r2SCAN on HSE06 geometries run on cubic magnesium oxide (space group #225), Li_Mg-N_O pair, charge -1, spin 1/2, about C4v symmetry, nucleus: Mg with 5 O at 2.06 to 2.11 Å and 1 N at 2.14 Å, 2.14 Å from the atom with the most spin (remark: the isotropic part lacks core polarization) finished: isotropic hyperfine constant a(²⁵Mg) = -9.98 MHz, b(²⁵Mg) = (A∥ − a)/2 = -2.44 MHz